SOGGA predicts that W₃Mo₃Al₂ (space group P-4m2, No. 115) has a DOS near EF (about ±0.2 eV) of 0.864 states/eV per atom.

LAK gives Mo₆GaSb (space group Pm-3, No. 200) a DOS near EF (about ±0.2 eV) of 0.517 states/eV per atom.

HISS predicts that WRu₂Ni (space group I4/mmm, No. 139) has a DOS near EF (about ±0.2 eV) of 0.721 states/eV per atom and an average band velocity magnitude at EF of 5.318 10⁵ m/s.

DFT-PBEsol predicts that BaCa₂LaIr (space group P4/mmm, No. 123) has a DOS near EF (about ±0.2 eV) of 0.790 states/eV per atom, a polycrystalline shear modulus in the Voigt-Reuss-Hill approximation of 18.09 GPa, an E_VRH of 46.34 GPa, an elastic modulus C11 of 60.47 GPa, an elastic modulus C12 of 13.91 GPa and an elastic modulus C13 of 19.23 GPa.

DFT-PBEsol predicts that TiTaCSi (space group Pmm2, No. 25) has a DOS near EF (about ±0.2 eV) of 0.564 states/eV per atom, a polycrystalline shear modulus in the Voigt-Reuss-Hill approximation of 76.38 GPa, an E_VRH of 200.8 GPa, a Voigt-Reuss-Hill Poisson ratio ν_VRH of 0.314, a longitudinal acoustic velocity (polycrystalline average) of 5.872 km s⁻¹ and a shear sound speed (polycrystalline) of 3.057 km s⁻¹.

DFT (LDA) predicts that MnNi₂Al₃ (space group P4/mmm, No. 123) has a DOS near EF (about ±0.2 eV) of 0.468 states/eV per atom, a spin polarization near the Fermi level of -16.94 % and a maximum spin magnetic moment on a single atom of 1.910 Bohr magnetons.

DFT (r2SCAN) gives LaCuO (space group P4/nmm, No. 129) (in the LaAuO lattice) a DOS near EF (about ±0.2 eV) of 0.216 states/eV per atom.

SCAN+rVV10 predicts that CuPt3 (space group P4/mmm) (remark: doubtful) has a DOS near EF (about ±0.2 eV) of 1.205 states/eV per atom and an average band velocity magnitude at EF of 3.901 10⁵ m/s.

PBEsol+SOC gives half-Heusler ErPtBi (in the ErPtSb lattice) a DOS near EF (about ±0.2 eV) of 2.428 states/eV per atom, a maximum spin magnetic moment on a single atom of 2.476 Bohr magnetons and a magnitude of the largest atomic orbital magnetic moment of 3.288 Bohr magnetons.

DFT-PBEsol gives NbVFe (space group Imma) a DOS near EF (about ±0.2 eV) of 1.299 states/eV per atom.

DFT (r2SCAN) gives VNb₂CN₂ (space group Amm2, No. 38) (in the TaNb₂CN₂ lattice) a DOS near EF (about ±0.2 eV) of 0.564 states/eV per atom, a direction-averaged Drude plasma frequency of 3.362 eV and a ⟨ρλ⟩ (orientational average) of 13.17 10⁻¹⁶ Ω m².

hybrid DFT (HSE06) gives ZrVAl₂ (space group P4/mmm, No. 123) a DOS near EF (about ±0.2 eV) of 0.487 states/eV per atom, a polycrystalline shear modulus in the Voigt-Reuss-Hill approximation of 70.96 GPa, an E_VRH of 179.7 GPa, an elastic modulus C11 of 240.3 GPa, an elastic modulus C12 of 56.04 GPa and an elastic modulus C13 of 95.00 GPa.

hybrid DFT (HSE06) gives HfVCN (space group P-6m2, No. 187) (remark: doubtful: the average over energy may be far from the value at the Fermi level itself, and can even change the other way) a DOS near EF (about ±0.2 eV) of 0.131 states/eV per atom.

hybrid DFT (HSE06) predicts that rock-salt HfC (+0.5% uniaxial deformation along [110]) has a DOS near EF (about ±0.2 eV) of 0.097 states/eV per atom, an E_strained − E_unstrained of 0.429 meV/atom and a uniaxial stress (tension positive) of 2.254 GPa.

DFT (r2SCAN) predicts that A15 Ta₃Sn (-1% uniaxial deformation along [111]) has a DOS near EF (about ±0.2 eV) of 1.096 states/eV per atom.

DFT (r2SCAN) gives A15 Ta₃Au ((001) in-plane biaxial strain of -0.5%) a DOS near EF (about ±0.2 eV) of 1.386 states/eV per atom, an E_strained − E_unstrained of 1.284 meV/atom and a mean biaxial stress (tension positive) of -2.329 GPa.

DFT (LDA) gives B2 ScZn a DOS near EF (about ±0.2 eV) of 1.002 states/eV per atom, an average band velocity magnitude at EF of 3.173 10⁵ m/s, a polycrystalline shear modulus in the Voigt-Reuss-Hill approximation of 49.05 GPa, an E_VRH of 124.9 GPa, an elastic modulus C11 of 125.6 GPa and an elastic modulus C12 of 75.03 GPa.

DFT-PBEsol gives Cr3Si (space group Pm-3n) (-3.6% biaxial strain in the (110) plane) a DOS near EF (about ±0.2 eV) of 0.626 states/eV per atom, an E_strained − E_unstrained of 52.47 meV/atom and a mean biaxial stress (tension positive) of -22.06 GPa.

hybrid DFT (HSE06) predicts that Pb₂SnGeP₄ (space group I-4, No. 82) (in the Cd₂SnGeP₄ lattice) has a DOS near EF (about ±0.2 eV) of 0.201 states/eV per atom.

DFT (r2SCAN) gives ScAu2Zn (space group Fm-3m) a DOS near EF (about ±0.2 eV) of 0.461 states/eV per atom, an average band velocity magnitude at EF of 7.773 10⁵ m/s, a direction-averaged Drude plasma frequency of 6.721 eV and a ⟨ρλ⟩ (orientational average) of 9.239 10⁻¹⁶ Ω m².

AM05 predicts that TiN (space group P6₃/mmc, No. 194) (wurtzite input cell) has a DOS near EF (about ±0.2 eV) of 0.479 states/eV per atom, an average band velocity magnitude at EF of 4.934 10⁵ m/s, a direction-averaged Drude plasma frequency of 5.633 eV, an in-plane Drude plasma frequency of 5.258 eV, a bare c-axis plasma frequency ωp,c of 6.316 eV and a ⟨ρλ⟩ (orientational average) of 8.511 10⁻¹⁶ Ω m². Experimentally, TiN (Fm-3m) has a plasma energy of 7 eV.

TPSS gives TiCuAl (space group P6₃/mmc, No. 194) a DOS near EF (about ±0.2 eV) of 0.951 states/eV per atom.

vdW-DF2 predicts that TiO (space group P-6m2) has a DOS near EF (about ±0.2 eV) of 0.041 states/eV per atom.

vdW-DF3-opt1 gives ZrTe2 (space group R-3m) a DOS near EF (about ±0.2 eV) of 0.316 states/eV per atom and an average band velocity magnitude at EF of 5.019 10⁵ m/s.